Computed values

| compound | space group | system | functional | remark | result |
|---|---|---|---|---|---|
| α-Al2O3 | R-3c | Ca on Al's site, charge +1, spin 1, about C1 symmetry, nucleus: O with 3 Al at 1.86 to 1.95 Å, 1 O at 2.14 Å and 1 Ca at 2.16 Å, 2.14 Å from the atom with the most spin | r²SCAN on HSE06 geometries | - | quadrupole coupling eQVzz/h of ¹⁷O -5.94 MHz; net spin on the atom (in its Voronoi cell) 0.406 electrons |
| A-La₂O₃ | - | Fe-on-La substitution, charge +2, spin 7/2, about Cs symmetry, nucleus: O with 1 Fe at 1.91 Å and 3 La at 2.61 to 2.85 Å, 1.91 Å from the atom with the most spin | r²SCAN on HSE06 geometries | - | quadrupole coupling eQVzz/h of ¹⁷O 0.69 MHz; net spin on the atom (in its Voronoi cell) 0.505 electrons |
| HfSiO₄ | No. 141 | O vacancy next to a Ti-on-Hf substitution, charge +1, spin 1/2, about Cs symmetry, nucleus: O with 1 Si at 1.62 Å, 1 Hf at 2.09 Å and 1 Ti at 2.16 Å, 2.16 Å from the atom with the most spin, mean of 2 alike | r²SCAN on HSE06 geometries | the sign means little, as η is near 1 | quadrupole coupling eQVzz/h of ¹⁷O -2.52 MHz |
| HfO2 | Pca21 | Ta on Hf's site next to Y on Hf's site, charge -1, spin 1/2, about C1 symmetry, nucleus: O with 3 Hf at 2.13 to 2.25 Å and 1 Ta at 2.14 Å, 2.14 Å from the atom with the most spin | PBEsol on HSE06 geometries | the electron may be partly the host's own; the sign means little, as η is near 1 | quadrupole coupling eQVzz/h of ¹⁷O 1.05 MHz |
| rutile GeO₂ | No. 136 | Ir-on-Ge substitution, charge 0, spin 1/2, about D2h symmetry, nucleus: O with 3 Ge at 1.88 to 1.91 Å, 3.93 Å from the atom with the most spin, mean of 8 alike | r²SCAN on HSE06 geometries | - | quadrupole coupling eQVzz/h of ¹⁷O 7.82 MHz; net spin on the atom (in its Voronoi cell) 0.002 electrons |
| HfZrO4 | Pc | N on O's site next to Ti on Hf's site, polar orthorhombic phase, Hf and Zr in alternate (001) planes, charge 0, spin 1/2, on the O site with 2 Hf and 1 Zr at a mean 2.11 Å, about C1 symmetry, nucleus: O with 1 Hf at 2.05 Å, 1 Ti at 2.07 Å and 1 Zr at 2.16 Å, 2.62 Å from the atom with the most spin | DD-PBE0 on HSE06 geometries | this charge is never the stable one; the sign means little, as η is near 1 | quadrupole coupling eQVzz/h of ¹⁷O 1.65 MHz |
| baddeleyite (ZrO₂) | - | Sr-on-Zr substitution next to a C-on-O substitution, charge -1, spin 1/2, on the O site with 3 Zr at a mean 2.09 Å, about C1 symmetry, nucleus: O with 3 Zr at 2.07 to 2.10 Å, 2.76 Å from the atom with the most spin | r²SCAN on HSE06 geometries | the sign means little, as η is near 1 | quadrupole coupling eQVzz/h of ¹⁷O -0.76 MHz |
| ZrSiO₄ | No. 141 | O vacancy next to the O vacancy, charge -3, spin 1/2, about C1 symmetry, nucleus: O with 1 Si at 1.62 Å and 2 Zr at 2.11 to 2.28 Å, 2.28 Å from the atom with the most spin | r²SCAN on HSE06 geometries | - | quadrupole coupling eQVzz/h of ¹⁷O -2.94 MHz; net spin on the atom (in its Voronoi cell) 0.041 electrons |
| InGaZnO4 | P2/m | Rh on Ga's site, Ga and Zn ordered in rows, charge -1, spin 1/2, about Cs symmetry, nucleus: O with 2 Zn at 1.92 Å, 1 Ga at 1.96 Å and 1 Rh at 2.25 Å, 2.25 Å from the atom with the most spin | r²SCAN on HSE06 geometries | - | quadrupole coupling eQVzz/h of ¹⁷O -0.75 MHz; net spin on the atom (in its Voronoi cell) 0.099 electrons |
| sinoite (Si₂N₂O) | - | P-on-Si substitution next to an Al-on-Si substitution, charge -1, spin 1/2, about C1 symmetry, nucleus: O with 2 Si at 1.61 to 1.62 Å, 3.88 Å from the atom with the most spin | r²SCAN on HSE06 geometries | this charge is never the stable one | quadrupole coupling eQVzz/h of ¹⁷O -4.99 MHz; net spin on the atom (in its Voronoi cell) 0.008 electrons |
| bixbyite In₂O₃ | No. 206 | Bi-on-In substitution, charge +1, spin 1/2, on the In site with 6 O at a mean 2.19 Å, about C2 symmetry, nucleus: O with 1 Bi at 2.17 Å and 3 In at 2.21 to 2.26 Å, 2.17 Å from the atom with the most spin, mean of 2 alike | r²SCAN on HSE06 geometries | - | quadrupole coupling eQVzz/h of ¹⁷O -2.80 MHz; net spin on the atom (in its Voronoi cell) 0.130 electrons |
| B1 MgO | - | Ti-on-Mg substitution next to a Ga-on-Mg substitution, charge -1, spin 1, about C2v symmetry, nucleus: O with 5 Mg at 2.08 to 2.12 Å and 1 Ti at 2.28 Å, 2.28 Å from the atom with the most spin, mean of 2 alike | r²SCAN on HSE06 geometries | - | quadrupole coupling eQVzz/h of ¹⁷O -0.47 MHz; net spin on the atom (in its Voronoi cell) 0.020 electrons |